Within HSE06, interstitial O at the interface between SiO₂ and Si₀.₇₅Ge₀.₂₅(001) strained to the Si lattice (1.7 Å into Si₀.₇₅Ge₀.₂₅ from interface 1, Si coordination 3 (charge +2) and 2 (charge 0)) (remark: one site in one model) is found to have a M_tot (spin) for charge state +2 of 0.00 Bohr magnetons, a d(O–Si), shortest bond of the O atom, q = +2 of 1.681 Å and a q_IAO(O), charge state +2 of -0.82 e.
N on O's site near the interface of SiO2 on Si(001) (1.3 Å into the amorphous SiO2 from interface 2, at a site bonded to 2 Si) was studied in HSE06 (remark: one site in one model), where its M_tot (spin) for charge state 0 equals 1 Bohr magnetons, its d(N–Si), shortest bond of the N atom, q = 0 equals 1.718 Å, its q_IAO(N), charge state 0 equals -0.80 e and its max. Hirshfeld spin per atom (N, q = 0) equals 0.71 Bohr magnetons.
Within HSE06, V_O–S complex near the a-SiO₂/a-InGaZnO₄ interface (d_int = 6.4 Å (in a-InGaZnO₄, from interface #1)) (remark: one site in one model) is found to have a M_tot (spin) for charge state +2 of 0.00 Bohr magnetons, a d(S–O), shortest bond of the S atom, q = +2 of 1.628 Å and a q_IAO(S), charge state +2 of 0.28 e.
N substituting for the Si of a Si dangling bond with three C back-bonds near the interface of SiO₂ on 4H-SiC(112̄0) (0.8 Å deep in the 4H-SiC, measured from interface 2) was studied in HSE06 (remark: one site in one model), where its M_tot (spin) for charge state +2 equals 0.00 Bohr magnetons, its d(N–C), shortest bond of the N atom, q = +2 equals 1.440 Å and its q_IAO(N), charge state +2 equals 0.09 e.
Within HSE06+D3(BJ), an S vacancy in the near-interface region of amorphous Al₂O₃ on a single MoS₂ layer (1.5 Å into monolayer MoS₂ from interface 1, site bonded to 3 Mo) (remark: one site in one model; a broken-symmetry spin state) is found to have a M_tot (spin) for charge state -1 of 1 Bohr magnetons, a shortest Mo-Mo distance across the vacancy in charge state -1 of 3.08 Å and a max. Hirshfeld spin per atom (Mo, q = -1) of 0.64 Bohr magnetons.
Within HSE06, Sn on Ga's site with added H near the interface of amorphous Al2O3 on β-Ga2O3(-201) (interface 1, 0.5 Å deep in β-Ga₂O₃) (remark: one site in one model) is found to have a M_tot (spin) for charge state 0 of 0.00 Bohr magnetons.
Within HSE06, (V_N + H) near the interface of polar-oriented GaN with overlying Si₃N₄ (in the GaN, 1.4 Å away from interface 1 with Si₃N₄, gallium face (0001)) (remark: one site in one model; the passivant doesn't stay bonded at the defect; the defect moves or rebonds away from this site; its depth differs with its charge) is found to have a M_tot (spin) for charge state 0 of 0.00 Bohr magnetons, a d(H–N), shortest bond of the H atom, q = 0 of 1.024 Å and a q_IAO(H), charge state 0 of 0.31 e.